{"compound": "H2 interstitial in melt-quenched amorphous InGaZnO4 (quench rate: 270 K/ps)", "system": "relative to H2 in the gas phase, Fermi level at the CBM, averaged over positions next to voids", "method": "HSE06 (relaxed in HSE06)", "remark": "a learned potential made the glass; not checked against measurements", "ΔE_f of undissociated H2 in the 0 charge state [eV]": 0.16}
{"compound": "Si-terminated C49-TiSi2(021) slab (cell edges a < c < b) with adsorbed HCl", "method": "rev-vdW-DF2", "remark": "this method missed its lab check", "surface binding energy of the adsorbate, E_b (negative if bound) [eV]": -0.25}
{"compound": "otherwise H-covered Ge(001)-2×1, with its top layer of Si", "system": "band of the Si-H stretch of SiH bonded to two Ge (one mode per cell) at the reacting site after the step Cl* + H* → HCl(g) (with both atoms from the first of two neighbouring top atoms that aren't dimerised (SiH-Cl and SiH-H); each site atom also has an outer H), 2.6 nm² cell", "method": "PBEsol", "remark": "not checked against measurements; the product may have lower forms", "IR band intensity per simulation cell (electric field along the surface normal) [km/mol]": 14}
{"compound": "reaction Cu(P(CH3)3)(acac)(g) + 3 Al(CH3)3(g) → CuAl2(s) + Al(acac)(CH3)2(g) + P(CH3)3(g) + 7/3 CH3CCH(g) + 35/6 H2(g)", "system": "acac: acetylacetonate", "method": "RPBE//rev-vdW-DF2", "remark": "this method missed its lab check, putting depositions too far uphill", "reaction energy from total electronic energies [eV]": 4.21, "free energy of reaction, ΔG_r, at 200 °C and a partial pressure of 1 bar for each gas [eV]": 0.26, "free energy of reaction, ΔG_r, at 300 °C and a partial pressure of 1 bar for each gas [eV]": -0.36, "free energy of reaction, ΔG_r, at 400 °C and a partial pressure of 1 bar for each gas [eV]": -0.98}